We ran r2SCAN meta-GGA on substitutional Rh (Rh<sub>Ge</sub>) in Ge (charge state -1) (remark: rough, as its electronic state depends on the k-points) and found that its Rh displacement from the ideal lattice site is 0.20 angstrom.